First-principles data

TiSi$_2$ (Fddd), unsupported Ø 1 nm nanowire with [001] axial orientation, made, axes chosen so that a < b < c, 48-atom Ti$_{16}$Si$_{32}$ repeat unit | PBEsol on rescaled r²SCAN geometries (remark: partly reconstructed from the ideal cut; functionals differ widely on its moments) | g(E$_F$), electronic density of states per atom at the Fermi level 0.614 states/(eV atom)
H-passivated Si(110) with a single H bonded to every outermost Si atom, reaction Si-H* + PH2(tBu) → Si-PH2* + isobutane (PH2(tBu) = (tert-butyl)phosphine), lateral cell area 1.25 nm², under 10 Pa of gas | transition-state theory on HSE06-D3(BJ)//r²SCAN+rVV10 (remark: r2SCAN+rVV10 missed its lab check on sticking probabilities; from a constrained structure, not a true saddle; with estimated vibrations) | log10 k$_{fwd}$ (k$_{fwd}$ in s⁻¹, adsorbed reactant) at 250 °C -22.8
Ti(NH$_2$)I$_4$(ad) → Ti(HI)(NH)I$_3$(ad) on TiN(100) (N/Ti-terminated) | harmonic transition-state theory on r²SCAN+rVV10//rev-vdW-DF2 (remark: the same calculation in rev-vdW-DF2 missed its lab check on barriers; further bonds break past the saddle) | log₁₀ of the forward rate constant k$_f$ (s⁻¹) at 200 °C 0.9 | log₁₀ of the forward rate constant k$_f$ (s⁻¹) at 300 °C 3.0 | log₁₀ of the forward rate constant k$_f$ (s⁻¹) at 400 °C 4.5 | lg(k$_{rev}$/s⁻¹) at 300 °C 10.5
α-Al2O3 (R-3c), Hf on Al's site, charge -1 | r2SCAN meta-GGA (remark: such values missed their lab check, which had only other elements) | initial-state Al 2p BE shift vs. pristine bulk (one atom, 2.7 Å from defect center) -1.52 eV | initial-state Al 2p core-level binding-energy shift relative to the perfect crystal, averaged over 4 atoms 2.9 Å from the defect center -0.19 eV | initial-state Al 2p BE shift vs. pristine bulk (one atom, 3.2 Å from defect center) -0.16 eV | initial-state Al 2p core-level binding-energy shift relative to the perfect crystal, averaged over 3 atoms 4.9 Å from the defect center -0.43 eV
Si$_{0.5}$Ge$_{0.5}$(100)-2×1 passivated with one chlorine atom per dimer atom, recoil ejection of GeCl from the surface, kick along the outward normal to the group GeCl as a whole, which has 1 Ge-Ge and 2 Ge-Si bonds to the surface and whose Ge lies 2.07 Å below the highest atom, 1.22 nm² cell at 0 K | r2SCAN meta-GGA | length of its Ge-Ge bond to the surface (before the kick) 2.44 Å | mean length of its Ge-Si bonds to the surface (before the kick) 2.44 Å | Ge-Cl bond length within the group (before the kick) 2.17 Å | net Bader (AIM) charge on the group in the pre-recoil state -0.20 e
InGaZnO4 (P2/m), Tc on Ga's site, with its cations ordered, in its lowest form at each charge | HSE06 hybrid DFT (remark: not checked against measurements) | Ω$_{rel}$ at q = 0 7.0 Å^3
NH$_2$/NH-terminated amorphous Si$_3$N$_4$ (4.3 NH$_2$/nm², 4.3 NH/nm²), thiophene adsorbed, 1.16 nm² supercell | r²SCAN+rVV10 (remark: not checked against measurements; one patch of a glass that a learned potential made; the slab has a lower form) | molecular ΔE$_{ads}$ (negative for binding) -0.55 eV
bare Ru(0001) surface, full inhibitor layer of 1,2,4-triazole (bound by triazole → C2H3N3*), 1.57 nm² slab cell, inhibitor loading 3.8 molecules/nm² | rev-vdW-DF2//r²SCAN+rVV10 (remark: r2SCAN+rVV10 missed its lab check on layers' densities and losses) | mean ΔE$_{rxn}$ per molecule -2.90 eV | reaction energy for re-adsorption of the most weakly bound molecule -2.91 eV
H diffusion into the Co/Si-terminated CoSi$_2$(110) surface, hydrogen coverage 1.2 nm⁻², from the most favorable site on the surface to the most favorable one at most 2.15 Å beneath it | RPBE on rescaled rev-vdW-DF2 geometries (remark: not checked against measurements) | overall activation barrier E$_a$ (not ZPE-corrected) 1.07 eV
the gas-phase ligand exchange Nb(CH3)3Cl2 + AlH3 → NbH(CH3)2Cl2 + AlH2(CH3) | transition-state theory with Eckart tunneling on ωB97M-V//ωB97X-D3(BJ) (remark: not checked against measurements; overstated, as the saddle lies below the reactants) | log10 of the high-pressure-limit rate constant (cm³ molecule⁻¹ s⁻¹) at 100 °C -9.4 | log10 of the high-pressure-limit rate constant (cm³ molecule⁻¹ s⁻¹) at 200 °C -9.4 | log10 of the high-pressure-limit rate constant (cm³ molecule⁻¹ s⁻¹) at 300 °C -9.7 | log10 of the high-pressure-limit rate constant (cm³ molecule⁻¹ s⁻¹) at 400 °C -10.1
hydrogenated amorphous silicon carbide (SiC:H) with 42% H (modelled as Si40C44H60), reaction Si-H + HCl → Si-Cl + H2 of one molecule with one Si-H bond, at one 1.49 Å bond picked for a low transition state, with the attacked Si bonded to 1 H and 3 C, and the leaving H to 1 Si | rev-vdW-DF2 on r²SCAN+rVV10 geometries (remark: the same calculation in r2SCAN+rVV10 missed its lab check on reaction energies; the glass is a bond-switching model) | ΔE$_{rxn}$ (vs. free molecule + empty glass, by-product removed to the gas phase, negative = favourable) -0.84 eV
gaseous RuMeF, name: fluoro(methyl)ruthenium | B2GP-PLYP-D3(BJ)//ωB97X-D3(BJ) (remark: not checked against measurements; spin-contaminated) | vertical ionisation energy (VIE) 9.47 eV
gas-phase dissociative electron attachment e⁻ + Mo(NtBu)(NH2) → Mo(NH2) + NtBu⁻ | ωB97M-V//ωB97X-D3(BJ) (remark: not checked against measurements; a structure keeps a stray imaginary mode) | 0 K thermochemical threshold energy 4.27 eV
bare Mo(110) surface, inhibitor layer of pinacolborane (bound by HBpin → BC6H12O2* + ½ H2), 1.54 nm² supercell | optB88-vdW//r²SCAN+rVV10 (remark: r2SCAN+rVV10 missed its lab check on layers' densities and losses; its electronic state is in doubt; this form may be reached only by further steps) | incremental reaction energy per molecule from 2.6 to 3.3 molecules per nm² 3.96 eV
monoclinic β-Ga$_2$O$_3$ (C2/m) with 8.33% of the Ga atoms replaced by Si (3.2×10²¹ cm⁻³), neutral dopants periodically arranged on sites with 4-fold oxygen coordination, undoped lattice constants from r2SCAN, SOC omitted | HSE06 on r²SCAN geometries (remark: not checked against measurements) | E$_F$ relative to the CB edge (undoped host, rigid bands, equal number of added electrons) 1.933 eV | DOS at the Fermi level in the rigid-band approximation (undoped host, same electron density) 3.4e+21 per eV per cm³
bare W(110) surface, reaction B2H6 → H* + B2H5* (dissociative adsorption), 1.13 nm² surface cell | r²SCAN+rVV10 (remark: other bonds change too; the saddle covers only a later part of the step) | ZPE correction to the activation barrier, measured from the start of the path -0.03 eV | zero-point energy correction to the transition-state energy relative to the separated reactants -0.14 eV
4H-SiC (P63mc), interstitial Ti, 4H polytype, charge 0, spin 1, about Cs symmetry, nucleus: Ti with 6 C at 2.13 to 2.36 Å and 6 Si at 2.20 to 2.46 Å, part of the defect and with the most spin | HSE06 hybrid DFT (remark: the ground state is unsure) | Voronoi spin population of the atom 1.017 electrons | site-projected net spin of s character (PAW sphere) 0.008 electrons | atomic p spin population ρ$_p$ (PAW sphere) 0.015 electrons | d contribution to the site's PAW-sphere spin magnetisation 0.977 electrons
I adsorbed on clean RuAl(110), coverage 12.0 nm⁻², 1.00 nm² surface cell | r²SCAN+rVV10 (remark: a rebuilt layer, which a real surface needn't reach; r2SCAN+rVV10's magnetism here may be an artefact) | mean Bader charge of added I bonded to 2 Ru -0.23 e | mean I-Ru bond length for added iodine bonded to 2 Ru 2.720 Å
gaseous CF2ClBr, name: bromochlorodifluoromethane | CCSD(T)//ωB97X-D3(BJ) | vertical ionisation energy (VIE) 11.44 eV | adiabatic ionization energy 11.10 eV
an adatom of Bi on free-standing monolayer 1T-HfSe2 | r²SCAN+rVV10 (remark: not checked against measurements) | neutral defect formation energy relative to bulk Bi 2.19 eV
N_Se–V_Se complex with both defects in the same Se plane of free-standing monolayer 2H-MoSe$_2$ | dielectric-dependent range-separated hybrid r²SCAN (remark: the defect holds the carrier little better than the perfect sheet does; such values missed their lab check) | double acceptor level (-/2-) above E$_v$ 2.62 eV | double acceptor level (-/2-) below E$_c$ -0.18 eV | ε(-1/-2) vs. vacuum -3.37 eV
a-SiO$_2$ with an OH site density of 4.1 sites/nm², reaction O-H* + Ru(EtCp)(dmpd) → O-Ru(EtCp)* + Hdmpd (Ru(EtCp)(dmpd) = (2,4-dimethylpentadienyl)(ethylcyclopentadienyl)ruthenium) at a full inhibitor layer of bis(dimethylamino)dimethylsilane (bound by SiMe2(NMe2)2 + H* → SiC4H12N* + C2H7N; 2.1 per nm²), less one molecule per cell,, lateral cell area 1.45 nm², under 10 Pa of gas | transition-state theory on ωB97M-V//r²SCAN+rVV10 (remark: not checked against measurements; one patch of a glass that a learned potential made; the reference layer relaxed to a lower form; the slab has a lower form; with estimated vibrations) | activation energy from the local Arrhenius slope for gaseous product desorption at 250 °C 0.76 eV | base-10 logarithm of the product desorption rate constant in s⁻¹ at 250 °C 12.3
the gas-phase insertion HfI4 + SiH2 → Hf(SiH2I)I3 | ωB97X-D3(BJ) (remark: the bond is only partly broken in the product) | Hirshfeld charge at the Hf center of the product 0.32 e | Hirshfeld charge at the Si center of the product 0.14 e
wurtzite-type AlN with zinc substituted on 8.33% and silicon on 8.33% of the cation sites, (0001) film, in-plane biaxial strain +2%, a single quasi-random Al$_{40}$Zn$_4$Si$_4$N$_{48}$ configuration | DFT-LDA (remark: not checked against measurements) | a 3.146 Å | lattice parameter c 4.893 Å